Calculations on Tl diffusion via the O–Si⁴⁺–O path around site 40 (∠Si–O–Si = 160° and 117°) in Si(110)/SiO$_{2}$ interface model A at a strain of -2.2% with PET-MAD (a learned potential) yield a formation energy relative to the atom in crystalline Si of 4.00 eV and an energy change in the hop of 0.920 eV.

With PET-MAD (a learned potential), we obtain for the Ge hop across Si-O-Si unit no. 21 (130°), along Si(IV)-N-Si(IV) formed by N-for-O substitution, in SiO$_{2}$ glass (model G) a formation energy relative to the atom in crystalline Si of 1.63 eV and a migration barrier of 0.354 eV.

With PET-MAD (a learned potential), we obtain for the Mo Σ9(114) GB with interstitial O (site 1), interstitial C (site 2) and substitutional O (small-volume site) a segregation energy per defect of -2.23 eV, a boundary energy of -3.24 J/m² and an excess volume of 1.17 Å.

With LDA (SIESTA, on a learned potential's structure, single-ζ), we obtain for a (10$\bar{1}$4) grain boundary in ruthenium with chlorine occupying interstitial position 2 a specific resistance of 0.6721 fΩ m².

Calculations on a (10$\bar{1}$2) grain boundary in ruthenium containing a monovacancy at its compressed site with PET-MAD (a learned potential) yield a segregation energy per defect of -1.44 eV, a boundary energy of 1.50 J/m² and an excess volume of 0.305 Å.

Calculations on carbon migrating along a path of two O-substituting CH$_{2}$ units joined by Si⁴⁺ at the -0.6%-strained interface between (110) silicon and SiO$_{2}$ (model D, around site 25, with Si–O–Si angles of 141° and 127°) with PET-MAD (a learned potential) yield an energy change in the hop of 3.04 eV and a migration barrier of 4.01 eV.

Calculations on the P-doped a-Ti$_{0.50}$(Si,Ge)0.50/Si$_{0.5}$Ge$_{0.5}$ interface (sample 4, dopant on Si site 1 in layer 1, coordination 2 Ti + 1 Ge + 3 Si) with r2SCAN (VASP, relaxed) yield a segregation energy from the bulk of -0.807 eV, a shift of the electron barrier of -0.0584 eV and a volume added by the dopant of 0.973 Å³.

With PET-MAD (a learned potential), we obtain for a Σ11(113) rhodium boundary with its compressed lattice site occupied by B solute a segregation energy per defect of -0.405 eV, a boundary energy of -0.113 J/m² and an excess volume of 0.663 Å.

Calculations on the C diffusion hop along (NH)_O–Si⁴⁺–O in Si(110)/SiO$_{2}$ interface model A at a strain of -2.0% (around site 19, ∠Si–O–Si = 139° and 147°) with HSE06 (VASP, on relaxed structures, arrangements: 3) yield a formation energy relative to the atom in crystalline Si of 3.37 eV and an energy change in the hop of 0.751 eV.

Calculations on a (11$\bar{2}$3) grain boundary in Ru with S at interstitial site 2 and a vacancy at the expanded site with LDA (VASP, on a learned potential's structure) yield a segregation energy per defect of -2.91 eV and a boundary energy of 0.471 J/m².

Calculations on In for Si in the film (site 22, with 8 Ti and 2 Si as neighbours) at a contact of amorphous Ti0.50Si0.50 on Si, wide sample 4 with HSE06 + SOC yield a segregation energy from the bulk of -0.646 eV and a shift of the electron barrier of -0.00902 eV.

Calculations on the second variant of the Σ13(510) copper grain boundary with the atoms at the roomy site and the tight site removed with LDA (VASP, on a learned potential's structure) yield a segregation energy per defect of -1.17 eV and a boundary energy of 1.32 J/m².

With r2SCAN (VASP, relaxed), we obtain for Se for Si in the film (site 7, with 6 Ti and 2 Si as neighbours) at a contact of amorphous Ti0.50Si0.50 on Si, sample 8 a segregation energy from the bulk of -1.55 eV, a shift of the electron barrier of -0.0518 eV and a volume added by the dopant of -1.71 Å³.

Calculations on the AlH + H$_{3}$Si–OH insertion reaction with OrbMol (a learned potential, on PBE0 structures) yield a binding energy of the complex of 34.71 kJ/mol, an insertion barrier of 38.47 kJ/mol and a reaction energy of -152.79 kJ/mol.

Calculations on the Na jump via O-Si⁴⁺-O (Si(001)/SiO$_{2}$ interface, model B, around site 15, ∠Si-O-Si 143°/135°, ε = -1.5%, q = +1) with PET-MAD (a learned potential) yield a formation energy relative to the atom in crystalline Si and a host with the same charge of -2.26 eV and an energy change in the hop of -1.03 eV.

With kinetic Monte Carlo on PET-MAD (a learned potential), we obtain for O/Ir(111) after exposure to 3 L of O$_{2}$ at 350 K an oxygen coverage of 0.53 ML.